Computed values

According to PBEsol, diffusion of the Co self-interstitial along the coincidence interface of Si-terminated CoSi2(111) with Ru(0001) (matched at 7:13 surface cells, rotated by 5.2°, Ru strained by 2% and 2%) (remark: the same calculation in r2SCAN missed its lab check; an idealized interface) has a segregation energy from the same defect in bulk CoSi2 (negative if bound) of -0.40 eV. According to PBEsol, polar orthorhombic (Pca21) ZrO2 with uncompensated vacancies on 1.56% of the O sites (stress-free, Zr32O63 cell, lowest unconstrained path found for polarization reversal in 32 formula units) (remark: not checked against measurements; a path that begins at a vacancy wasn't tried) has a switching barrier of 40.0 meV per formula unit.